Computed values

r2SCAN run on C₁₂H₁₃ClN₂O₃ (P2₁) finished: r²SCAN bandgap excluding SOC = 3.49 eV
r2SCAN run on SrYb₂SbBr₃ (P4/mmm) finished: r²SCAN bandgap excluding SOC = 0.21 eV
r2SCAN run on high-temperature Ru₂Ge₃ finished: r²SCAN bandgap excluding SOC = 0.46 eV [observed: band gap = 0.34 eV (tetragonal high-temperature phase, high-temperature phase, gap derived from resistivity, resistivity vs temperature)]
r2SCAN run on Y2O3 (R-3c) finished: r²SCAN bandgap excluding SOC = 5.06 eV [observed: Y2O3 (Ia-3): band gap = 5.6 eV (approximate value)]
r2SCAN run on C₂₄H₁₉NO₅S (P1) finished: r²SCAN bandgap excluding SOC = 2.73 eV
r2SCAN run on CoTaO₄ (P2/c) finished: r²SCAN bandgap excluding SOC = 1.23 eV
r2SCAN run on lanthanum orthoantimonate (LaSbO₄) (P2₁/c) finished: r²SCAN bandgap excluding SOC = 3.89 eV
r2SCAN run on CsLiCeTe₃ (P2₁/m) finished: r²SCAN bandgap excluding SOC = 0.72 eV
r2SCAN run on KPaUO₆ (Imma) finished: r²SCAN bandgap excluding SOC = 2.20 eV
r2SCAN run on Ac2SeO6 (Fm-3m) finished: r²SCAN bandgap excluding SOC = 3.47 eV
r2SCAN run on C₁₆H₁₂FeO₂Se (P1̄) finished: r²SCAN bandgap excluding SOC = 1.66 eV
r2SCAN run on C₂₀H₄₄Li₂N₄ (P1̄) finished: r²SCAN bandgap excluding SOC = 3.47 eV
r2SCAN run on C₂₂H₃₆N₆NiO₂S₄ (P1̄) finished: r²SCAN bandgap excluding SOC = 1.34 eV
r2SCAN run on RbTl(BF₄)₂ (R3̄m) finished: r²SCAN bandgap excluding SOC = 6.35 eV
r2SCAN run on BaTi4N6 (Cmcm) finished: r²SCAN bandgap excluding SOC = 0.55 eV
r2SCAN run on B₂TeO₆ (P2₁/c) finished: r²SCAN bandgap excluding SOC = 4.01 eV
r2SCAN run on C₃₀H₁₈O₆ (P1̄) finished: r²SCAN bandgap excluding SOC = 2.31 eV
r2SCAN run on K4H3Cl (Cmmm) finished: r²SCAN bandgap excluding SOC = 4.14 eV
r2SCAN run on SrSc4Si5O17 (P21/m) finished: r²SCAN bandgap excluding SOC = 5.04 eV
r2SCAN run on FrHgCl₂ (I4mm) finished: r²SCAN bandgap excluding SOC = 0.66 eV
r2SCAN run on C₂H₈BrN (C2/c) finished: r²SCAN bandgap excluding SOC = 5.39 eV
r2SCAN run on sodium bifluoride (NaHF₂) (I4/mcm) finished: r²SCAN bandgap excluding SOC = 8.08 eV
r2SCAN run on CaAgP (Pnma) finished: r²SCAN bandgap excluding SOC = 0.58 eV
r2SCAN run on orthorhombic potassium perchlorate finished: r²SCAN bandgap excluding SOC = 6.76 eV [observed: band gap = 6.0 eV (approximate value)]